DFT results

Q: What does RPBE + harmonic transition-state theory on rescaled rev-vdW-DF2 geometries and vibrations give for inward diffusion of O at the Rh(111) surface (the most weakly bound atom of an adsorbed layer of 14.2 O atoms/nm² (8 per cell), with the others left on the surface, from its most stable site on the surface to that up to 2.15 Å deep) (remark: not checked against measurements; the saddle leads to a state with a displaced host atom)?
A: The log10 of the rate constant in s⁻¹ (200 °C) is -13.3, the log10 of the rate constant in s⁻¹ (300 °C) is -8.6 and the log10 of the rate constant in s⁻¹ (400 °C) is -5.4.

Task: estimate the rev-vdW-DF2 + harmonic transition-state theory result for O out-diffusion at the Si/Ti-terminated TiSi(210) surface (axes b < c < a, 1.0 O atoms/nm², from its most stable site up to 2.15 Å deep to that on the surface) (remark: not checked against measurements; a host atom moved far off its site).
Answer: log10 of the rate constant in s⁻¹ (200 °C) 5.7, log10 of the rate constant in s⁻¹ (300 °C) 6.9 and log10 of the rate constant in s⁻¹ (400 °C) 7.8

Q: What does rev-vdW-DF2 + harmonic transition-state theory give for inward diffusion of O at the Mo/Si-terminated tetragonal MoSi2(110) surface (1.9 O atoms/nm², from its most stable site up to 2.15 Å deep to that 2.15 to 4.3 Å deep) (remark: not checked against measurements; a host atom moved far off its site)?
A: The log10 of the rate constant in s⁻¹ (200 °C) is -13.4, the log10 of the rate constant in s⁻¹ (300 °C) is -8.8 and the log10 of the rate constant in s⁻¹ (400 °C) is -5.6.

Task: estimate the BEEF-vdW + harmonic transition-state theory on rescaled rev-vdW-DF2 geometries and vibrations result for outward diffusion of O at the Si-terminated ZrSi2(021) surface (axes c < a < b, the most weakly bound atom of an adsorbed layer of 9.8 O atoms/nm² (6 per cell), with the others left on the surface, from its most stable site 2.58 to 5.16 Å deep to that up to 2.58 Å deep) (remark: not checked against measurements).
Answer: log10 of the rate constant in s⁻¹ (200 °C) 1.9, log10 of the rate constant in s⁻¹ (300 °C) 3.8 and log10 of the rate constant in s⁻¹ (400 °C) 5.2